According to optB88-vdW, the (010) surface of Fe4Co (space group Fmmm) (4.0 Å film) has a calculated band gap of 0.00 eV.
At the PBEsol level, gadolinium pyrogermanate (space group C2/m) (remark: doubtful) shows an orientationally averaged effective hole mass (harmonic average) of 2.252 m_0.
According to HSE06, V$_{Si}^{0}$ (site 1 of 4) in Sn$_4$Si$_4$C$_5$Ge$_3$ (space group P1) (32-atom cell) has a DOS near E$_F$ (about ±0.4 eV) of 0.109 states/eV per atom.
According to LDA, Rh$_{Hf}^{0}$ in Hf$_3$Rh$_2$Al$_3$ (space group P$\bar{6}$2m) (24-atom cell, from the pure elements) (remark: doubtful: it includes the strain energy of another functional's geometry) has an E$_{form}$ of 1.00 eV.